{"formula": "AuGa", "sg": "Pnma, orthorhombic", "xc": "r²SCAN", "bulk elastic modulus [GPa]": 101}
{"formula": "GdSn₂", "sg": "Cmcm, orthorhombic", "xc": "r²SCAN", "maximum sphere-projected spin moment [Bohr magnetons]": 7.18}